SiMe3(NMe2) adsorbed on Si(111), with one CH3 on each top Si atom, molecular adsorbate, areal density 0.87 nm⁻² by HSE06-D3//r²SCAN+rVV10 (remark: not checked against measurements) -> adsorption energy (negative if bound) -0.45 eV
wurtzite-type CoO(0001) surface with a bridging OH coverage of 5.7 nm⁻² (model of the native oxide of Co), MoCl5 adsorbed on a full inhibitor layer of acetic acid (bound by AcOH + OH* → C2H3O2* + H2O; 5.7 per nm²), less one molecule per cell,, in-plane cell area 1.40 nm² by HSE06-D3(BJ)//r²SCAN+rVV10 (remark: not checked against measurements; it binds more strongly between the inhibitors) -> molecular adsorption energy (negative if bound) -0.78 eV